Calculated properties

Compound & Space group & System & Theory & Remark & Result \\
\hline
β-phase Si$_3$N$_4$ (0001) surface with areal densities of 6.0 NH$_2$/nm² and 6.0 NH/nm² & - & band of the rock of CH3 bonded to N (the 2nd highest in wavenumber of 4 such; one mode per cell) at the reacting site after the step N-H* + SiMe2(NMe2)2 → N-SiMe2(NMe2)* + HNMe2, supercell cross-section 1.5 nm² & rev-vdW-DF2 & such values missed their lab check in r2SCAN+rVV10; the product may have lower forms & harmonic frequency ω 1130 cm⁻¹ \\
α-cristobalite SiO2(101) with 4.9 single silanols per nm² & - & band of the symmetric Si-O stretch of O bonded to two Si (mixed with the symmetric Si-C stretch of CH3 bonded to Si; rock of CH3 bonded to Si; one mode per cell) at the reacting site after the step O-H* + SiMe2(NMe2)2 → O-SiMe2(NMe2)* + HNMe2, 1.6 nm² cell & DFT (PBEsol) & such values missed their lab check in r2SCAN+rVV10; the product may have lower forms; less sure, as it couples to atoms that were held & harmonic frequency ω 705 cm⁻¹ \\
unpassivated Si(100) reconstructed into asymmetric dimers with p(2×2) periodicity & - & band of the N-C stretch of CH3 bonded to N (mixed with the rock of CH3 bonded to C; the lower in wavenumber of 2 such; 2 modes per cell) at the reacting site after the step Hf(NEtMe)4 → Hf(NEtMe)3* + NEtMe*, supercell cross-section 1.2 nm² & r2SCAN+rVV10 & the product may have lower forms & harmonic vibrational frequency (intensity-weighted average) 981 cm⁻¹ \\
OH-covered monoclinic HfO$_2$($\bar{1}$11) (2.3 terminal OH nm⁻², 2.3 bridging OH nm⁻²) & - & band of the skeletal bend at Hf bonded to F and six O (mixed with the skeletal bend at W bonded to five F and two O; Hf-O stretch of OH bonded to two Hf; the 3rd highest in wavenumber of 4 such; 2 modes per cell) at the reacting site after the step O-H* + WF6 → O-WF5* + HF, supercell cross-section 1.3 nm² & rev-vdW-DF2 & such values missed their lab check in r2SCAN+rVV10; the product may have lower forms; less sure, as it couples to atoms that were held & harmonic vibrational frequency (intensity-weighted average) 481 cm⁻¹ \\
cubic Y2O3 & Ia-3 & Ge on Y's site next to N on O's site, charge +4, C1 symmetry, local vibrational mode: the highest of 4 found about its light atoms & RPBE at r2SCAN's lattice & its lab check passed, but had no case like this & harmonic frequency ω 891 cm⁻¹ \\
sapphire (Al$_2$O$_3$) & - & oxygen interstitial, charge -2, C2 symmetry, local vibrational mode: the highest of 2 & RPBE at r2SCAN's lattice & its lab check passed, but had no case like this & ω$_{harm}$ (80-site cell, 1 k-point) 961 cm⁻¹ \\
clean AlN(10-10) & - & band of the wag of NH2 bonded to Al and N (one mode per cell) at the reacting site after the step N2H4(g) → N2H3* + H* (at two bonded surface atoms (bare Al and bare N)), supercell cross-section 1.2 nm² & rev-vdW-DF2 & the product may have lower forms & harmonic frequency ω 1163 cm⁻¹ \\
hydroxyl-covered wurtzite-type ZnO(0001) with 5.6 bridged OH groups per nm² & - & band of the bend of OH bonded to three Zn (the lower in wavenumber of 2 such; one mode per cell), supercell cross-section 1.1 nm² & DFT (PBEsol) & such values missed their lab check in r2SCAN+rVV10; the slab has an unscreened polarization field & harmonic frequency ω 383 cm⁻¹ \\
c-In$_2$O$_3$ & - & silicon at the indium position adjacent to an interstitial hydrogen atom, charge +2, C1 symmetry, local vibrational mode: the 5th highest of 7 & r2SCAN meta-GGA & its lab check passed, but had no case like this & harmonic frequency ω 763 cm⁻¹; ω$_{harm}$ (defect ²⁸Si → ³⁰Si) 755 cm⁻¹; harmonic LVM frequency with one ¹⁶O located 1.70 Å from the defect Si replaced by ¹⁸O 757 cm⁻¹ \\
4H-SiC & - & aluminum at the silicon position adjacent to boron at the silicon position, 4H polytype, charge 0, Cs symmetry, local vibrational mode: the 3rd highest of 3, mostly of atoms other than the defect's B, in a phonon gap & r2SCAN meta-GGA & its lab check passed, but had no case like this; the structure may be metastable in r2SCAN & harmonic frequency ω 671 cm⁻¹; harmonic frequency with ¹³C replacing one ¹²C atom 1.61 Å from the defect's B 657 cm⁻¹ \\
gaseous LuCl2 & - & name: lutetium dichloride & ωB97X-D3(BJ) & - & harmonic frequency 1 of 3 (lowest to highest) 55 cm⁻¹; harmonic frequency 2 of 3 (lowest to highest) 346 cm⁻¹; harmonic frequency 3 of 3 (lowest to highest) 357 cm⁻¹ \\
Ge & - & interstitial hydrogen atom, at the measured lattice, charge -1, C3v symmetry, local vibrational mode: the 2nd highest of 2, a bend or wag of H across its bond to Ge, 2-fold degenerate & RPBE & the cell may be too small & ω$_{harm}$ (64-site cell, 1 k-point) 725 cm⁻¹ \\
gaseous LuBr3⁻ & - & doublet, anion of: lutetium tribromide & ωB97X-D3(BJ) & - & harmonic frequency 1 of 6 (lowest to highest) 42 cm⁻¹; harmonic frequency 2 of 6 (lowest to highest) 44 cm⁻¹; harmonic frequency 3 of 6 (lowest to highest) 46 cm⁻¹; harmonic frequency 4 of 6 (lowest to highest) 191 cm⁻¹; harmonic frequency 5 of 6 (lowest to highest) 218 cm⁻¹; harmonic frequency 6 of 6 (lowest to highest) 218 cm⁻¹ \\
HfZrO$_4$ & Pc, #7 & titanium at the hafnium position adjacent to an interstitial hydrogen atom, polar orthorhombic phase, Hf and Zr in alternate (001) planes, charge +1, C1 symmetry, local vibrational mode: the 2nd highest of 2, a bend or wag of H across its bond to O & r2SCAN meta-GGA & - & harmonic frequency ω 927 cm⁻¹; harmonic LVM frequency with one ¹⁶O located 0.97 Å from the defect H replaced by ¹⁸O 926 cm⁻¹ \\
gaseous NiCl2⁺ & - & doublet, cation of: nickel dichloride & ωB97X-D3(BJ) & a ground state's spin is unsure & harmonic frequency 1 of 3 (lowest to highest) 177 cm⁻¹; harmonic frequency 2 of 3 (lowest to highest) 355 cm⁻¹; harmonic frequency 3 of 3 (lowest to highest) 420 cm⁻¹ \\
monoclinic ZrO$_2$ & P2$_1$/c, #14 & zirconium monovacancy adjacent to an interstitial hydrogen atom, charge -3, C1 symmetry, local vibrational mode: the 2nd highest of 2, a bend or wag of H across its bond to O & PBEsol at r2SCAN's lattice & the structure may be metastable in r2SCAN & harmonic frequency ω 992 cm⁻¹ \\
Ru(0001) (clean) & - & band of the C-H stretch of CH3 bonded to Ru and Si (the 2nd highest in wavenumber of 3 such; one mode per cell) at the reacting site before the step Cl* + SiMe3* → SiMe3Cl (earlier: SiMe3Cl dissociates at its bond to Cl), supercell cross-section 1.0 nm² & rev-vdW-DF2 & such values missed their lab check in r2SCAN+rVV10 & harmonic frequency ω 2566 cm⁻¹ \\
HfSiO$_4$ & I4$_1$/amd, #141 & interstitial hydrogen atom, charge -1, C2h symmetry, local vibrational mode: the 2nd highest of 2, a bend or wag of H across its bonds to Si and Si & PBEsol at r2SCAN's lattice & - & harmonic frequency ω 1365 cm⁻¹ \\
gaseous CClBr2⁺ & - & singlet, cation of: dibromochloromethyl radical & ωB97X-D3(BJ) & - & harmonic frequency 1 of 6 (lowest to highest) 202 cm⁻¹; harmonic frequency 2 of 6 (lowest to highest) 242 cm⁻¹; harmonic frequency 3 of 6 (lowest to highest) 416 cm⁻¹; harmonic frequency 4 of 6 (lowest to highest) 473 cm⁻¹; harmonic frequency 5 of 6 (lowest to highest) 949 cm⁻¹; harmonic frequency 6 of 6 (lowest to highest) 1038 cm⁻¹ \\
gaseous CClBr⁺ & - & doublet, cation of: bromochloromethylene & ωB97X-D3(BJ) & - & harmonic frequency 1 of 3 (lowest to highest) 283 cm⁻¹; harmonic frequency 2 of 3 (lowest to highest) 657 cm⁻¹; harmonic frequency 3 of 3 (lowest to highest) 1201 cm⁻¹ \\
GaN & - & sulfur at the nitrogen position adjacent to a nitrogen interstitial, charge 0, Cs symmetry, local vibrational mode: the highest of 4, shared by the defect's N and S & RPBE at r2SCAN's lattice & - & harmonic frequency ω 917 cm⁻¹ \\
gaseous W(NH2)⁻ & - & quintet, anion of: amidotungsten & ωB97X-D3(BJ) & - & harmonic frequency 1 of 6 (lowest to highest) 350 cm⁻¹; harmonic frequency 2 of 6 (lowest to highest) 549 cm⁻¹; harmonic frequency 3 of 6 (lowest to highest) 586 cm⁻¹; harmonic frequency 4 of 6 (lowest to highest) 1532 cm⁻¹; harmonic frequency 5 of 6 (lowest to highest) 3475 cm⁻¹; harmonic frequency 6 of 6 (lowest to highest) 3566 cm⁻¹ \\
clean Si0.5Ge0.5(001)-2×1 & - & band of the antisymmetric deformation of SiH3 bonded to Si (2 modes per cell) at the reacting site after the step SiH4(g) → SiH3* + H* (at the two atoms of one dimer (bare Si and bare Si)), supercell cross-section 2.5 nm² & DFT (PBEsol) & the product may have lower forms & harmonic vibrational frequency (intensity-weighted average) 886 cm⁻¹ \\
gaseous [(CuH)2]⁻ & - & doublet, anion of: copper monohydride dimer & ωB97X-D3(BJ) & - & harmonic frequency 1 of 6 (lowest to highest) 145 cm⁻¹; harmonic frequency 2 of 6 (lowest to highest) 394 cm⁻¹; harmonic frequency 3 of 6 (lowest to highest) 554 cm⁻¹; harmonic frequency 4 of 6 (lowest to highest) 1212 cm⁻¹; harmonic frequency 5 of 6 (lowest to highest) 1402 cm⁻¹; harmonic frequency 6 of 6 (lowest to highest) 1671 cm⁻¹ \\